Computed values

## Ru/o-Hf<sub>0.5</sub>Zr<sub>0.5</sub>O<sub>2</sub>/Ru stack in short circuit ((111)-oriented Pca2_1 film, (0001)-oriented metal), 6 cation planes thick, ordered alloy, hcp Ru strained to fit the film, abrupt single-domain model, polarization counted from cubic fluorite, with Mo in place of the metal of the electrode's first plane at its top interface, polarized toward the top interface
RPBE on r2SCAN+rVV10 geometries results
remark: not checked against measurements
out-of-plane E-field in the film (negative if depolarizing): -2.8 MV/cm